The band of the Al-N stretch of NH2 bonded to Al (mixed with the motion of the slab's own bonds; 2 modes per cell) at the reacting site before the step N-H* + HfCl4 → N-HfCl3* + HCl on NH$_{2}$/H-terminated AlN(10-10) (one NH$_{2}$ on each surface Al, one H on each surface N) (0.9 nm² cell) was studied in GGA-PBEsol, where its harmonic freq. (intensity-weighted avg.) equals 694 cm^-1.
the reaction SiH2N(CH3)2* → SiHN(CH3)2* + H* on Si-terminated IrSi(011) (axes b < a < c) was studied in rev-vdW-DF2 (remark: this method missed its lab check), where its activation energy from the adsorbed reactant equals 0.48 eV.
Within GGA-PBEsol, an ordered alloy with Bi substituting for 1 of 16 Si atoms in Si (Fd-3m) (neutral Si15Bi cell of symmetry F-43m, in tension along [111], other stresses relaxed) (remark: not checked against measurements; earlier instabilities weren't tested) is found to have an ideal strength in tension (first peak of the true stress vs. strain curve) of 15.7 GPa, a nominal tensile strain at the stress maximum of 17.5 % and a change in ideal tensile strength relative to the pure host of -22.5 %.
A free-standing (100) slab, 0.75 nm thick, of intermetallic RuAl (Pm-3m) (5 atomic layers, both faces Al-terminated, with 5.6 Cl atoms/nm² adsorbed in an ordered layer on the top face, 300 K, current along [010]) was studied in PBEsol on rescaled r²SCAN geometries (remark: not checked against measurements), where its ballistic conductance per unit width G/W equals 5.92 G₀/nm, its specific ballistic conductance G$_{b}$/A equals 0.616 ×10¹⁵ S/m², its ballistic conductance per unit area normalised by its bulk value equals 0.481, its relative conductivity σ/σ$_{bulk}$ (constant-τ approximation, same τ for both) equals 0.440 and its ballistic conductance relative to the clean film along the same crystal direction equals 1.21.